Computed values

| Compound | Symmetry | System | Theory | VBM depth below vacuum [eV] |
|---|---|---|---|---|
| AgMg2InSe4 | Pmn21 | (110) surface | r2SCAN+rVV10 | 6.00 |
| LiSr2ReO6(101) surface | I4/m | - | r2SCAN+rVV10 | 5.11 |
| GdYV2O8 | I-4m2 | (100) surface | r2SCAN+U | 7.54 |
| gallium antimonate(11-1) surface | P21/c | - | r²SCAN | 8.11 |
| InGeSe3(0001) surface | R-3 | - | r²SCAN | 6.17 |
| Ga4TiO8 | C2/m | (20-1) surface | r²SCAN | 8.17 |
| EuGd2Te4(100) surface | Pnma | - | r²SCAN | 3.89 |
| RbAgHfSe3 | Cmcm | (130) surface | r²SCAN | 5.14 |
| CsSrSiO3(OH) | P21 | (10-1) face | r²SCAN | 4.17 |
| RbBiSiS4(001) surface | P21/c | - | r²SCAN | 4.26 |
| SrYScTe4(100) surface | Pnma | - | r²SCAN | 4.82 |
| lanthanum(III) sulfide(100) surface | Pnma | - | r²SCAN | 6.12 |